DFT results

formula & symmetry & case & functional & remark & net spin moment [Bohr magnetons per atom] & measured \\
\hline
C12H12F4CuN2 & P-1 & - & r2SCAN+D3(BJ)-ATM & - & 0.03 & - \\
Rh2Pd7 & Fmmm & - & r2SCAN & doubtful & 0.68 & - \\
ZnNi5 & Cmmm & [100] axis strained uniaxially by -1.5% & HSE06 & doubtful: the cells may be in different spin or electronic states, so their differences needn't come from the stated change & 0.56 & - \\
Ir2NiCu5 & C2/m & with the lattice vectors of Co2NiCu5 & PBEsol & - & 0.00 & - \\
Hf3VCo4 & P4/mmm & biaxially strained by +2% in the (001) plane, cell otherwise fixed & HISS & - & 0.63 & - \\
thortveitite-type dicobalt diphosphate & - & - & MS0 & - & 0.55 & - \\
CoPd7 & Fm-3m & - & r2SCAN+rVV10 & - & 0.57 & - \\
Co3Pd2 & P4/mmm & with the lattice vectors of Co3Ni2 & BEEF-vdW & - & 1.15 & - \\
L10 NiFe & P4/mmm & - & r2SCAN & - & 1.77 & Fe0.5Ni0.5 (alloy, Fm-3m): saturation moment per atom = 1.56 μB (single crystal, 300 K, disordered, volume magnetization) \\
LiMgFeO3 & Imm2 & [001] axis strained uniaxially by -0.75% & SCAN & - & 0.00 & - \\
CeCuHf2N4 & Cmcm & (001) biaxial strain, ε = +1.6% & PBEsol & - & 0.05 & - \\
defect chalcopyrite manganese selenogallate & - & - & N12 & - & 0.71 & - \\
LaTi2FeO6 & R3 & - & OFR2 & - & 0.30 & - \\
ZrNbMn2 & P4/mmm & - & PBEsol & - & 0.09 & - \\
Ti4Mn3Pd & P4/mmm & [110] axis strained uniaxially by +1.6% & LDA & - & 0.05 & - \\
C4H12Br4CuN2 & C2/c & - & r2SCAN+SOC & - & 0.04 & - \\
MnRh2Al4 & P4/mmm & - & r2SCAN & - & 0.00 & - \\
Pt2CoNi9 & P4/mmm & on the lattice of Mn2CoNi9 & PBEsol & - & 0.66 & - \\
Gd2HgPtAl8Ge4 & C2/m & - & HSE06 & - & 0.89 & - \\
VPt2Al4 & R-3m & - & HSE06 & not the ground state & 0.00 & - \\
Cu3Au-type Ni3In & - & shear strain of +3.6% between the [110] and [001] directions & LDA & - & 0.15 & - \\
MnB4 (manganese tetraboride) & Pnnm & - & AM05 & - & 0.10 & - \\
CrNi2 & Fmmm & - & rSCAN & - & 0.17 & - \\
Li3VSe4 & Imm2 & - & vdW-DF-cx & - & 0.06 & - \\
RhCo3Ag3Cu & P-4m2 & - & PBEsol+SOC & - & 0.74 & - \\
Hf2ZrFe4Ge4 & Immm & - & PBEsol & - & 0.46 & - \\
Mn3STe2 & P3m1 & with the lattice vectors of Zn3STe2 & MS1 & - & 2.47 & - \\
CsCl-type cobalt monosilicide & - & [111] axis strained uniaxially by +1% & r2SCAN & - & 0.46 & - \\
Co2In2Cu & R3m & - & vdW-DF2 & - & 0.34 & - \\
pyrochlore Y2V2O7 & - & - & optPBE-vdW & - & 0.18 & - \\
URuIn5 & P4/mmm & - & optB86b-vdW & not the ground state & 0.32 & - \\
IrIn2BiO8 & Cmmm & (001) biaxial strain, ε = +1.6% & HSE06 & - & 0.17 & - \\